First-principles data

According to transition-state theory on r2SCAN+rVV10 (no better than guessing on published processes), the initial uptake of tricarbonyl(2,3-dimethylbutadiene)ruthenium after the inhibitor acetic acid (100 Pa; a full layer wherever it stays) on bare TiN(100) versus amorphous Si3N4 with 4.3 NH2 and 4.3 NH per nm² (precursor at 10 Pa) (remark: this method missed its lab check on sticking probabilities; first steps on ideal surfaces, not a film's selectivity; one patch of a glass that a learned potential made; the slab has a lower form; this approach missed its lab check on selectivity; uptake on Si3N4 may be too low; uptake on TiN(100) may be too low) has a log10(rate on TiN(100) / rate on Si3N4) at 150 °C of -21.3, a log10(rate on TiN(100) / rate on Si3N4) at 250 °C of -17.1 and a log10(rate on TiN(100) / rate on Si3N4) at 350 °C of -14.0.